DFT results

At the r2SCAN level, Mg5Pd6Pt (Immm) shows an average Bader charge of Mg of 1.59 e, an average Bader charge of Pd of -1.17 e and an average Bader charge of Pt of -0.94 e.

At the r2SCAN+U level, BaAcFeO$_{4}$ (I4mm, tetragonal) shows a magnetization M of 0.00 μB per atom.

According to r2SCAN+rVV10, CsAg$_{3}$SeS (P3m1, trigonal) has a 3p orbital population per S atom (occupied states) of 4.9 and a S 3p-band center vs. VBM (occupied states) of -2.38 eV.

At the r2SCAN level, La$_{2}$Pt$_{4}$GaSi$_{3}$ (P-4m2, tetragonal) shows an interband contribution to ε$_{2}$ at 0.5 eV of 68, an interband contribution to ε$_{2}$ at 0.75 eV of 45, an interband contribution to ε$_{2}$ at 1 eV of 31, an interband contribution to ε$_{2}$ at 1.25 eV of 25, an interband contribution to ε$_{2}$ at 1.5 eV of 16 and an interband contribution to ε$_{2}$ at 2 eV of 12.